Task: estimate the r²SCAN result for CsAlS2 (C2/c) (temperature: 300).
Answer: lattice thermal conductivity in its best direction at 300 K by the Boltzmann equation in r2SCAN 6.56 W/(m K), mean lattice thermal conductivity with one isotope of each element at 300 K by the Boltzmann equation in r2SCAN 2.58 W/(m K), share of the heat-carrying phonons' scattering that is by four-phonon collisions at 300 K by the Boltzmann equation in r2SCAN 19.0 %, free path beyond which half of the heat is carried at 300 K by the Boltzmann equation in r2SCAN 10.1 nm, lattice thermal conductivity along a at 300 K by the Boltzmann equation in r2SCAN 1.43 W/(m K) and lattice thermal conductivity along b at 300 K by the Boltzmann equation in r2SCAN 0.50 W/(m K)

Task: estimate the r²SCAN result for TiNiSi (titanium nickel silicide) (F4̄3m, no. 216) (temperature: 300).
Answer: lattice thermal conductivity in its best direction at 300 K by the Boltzmann equation in r2SCAN 38.04 W/(m K), mean lattice thermal conductivity with one isotope of each element at 300 K by the Boltzmann equation in r2SCAN 44.80 W/(m K), share of the heat-carrying phonons' scattering that is by four-phonon collisions at 300 K by the Boltzmann equation in r2SCAN 3.5 %, free path beyond which half of the heat is carried at 300 K by the Boltzmann equation in r2SCAN 54.2 nm, lattice thermal conductivity along a at 300 K by the Boltzmann equation in r2SCAN 38.04 W/(m K) and lattice thermal conductivity along b at 300 K by the Boltzmann equation in r2SCAN 38.04 W/(m K)